Computed values

compound & space group & case & theory & remark & ε$_{s}$ \\
\hline
ordered Sn$_{0.75}$Si$_{0.25}$O$_{2}$ & Cmmm & uniaxial [001] strain of +3%, laterally clamped & GGA-PBE & doubtful & 15 \\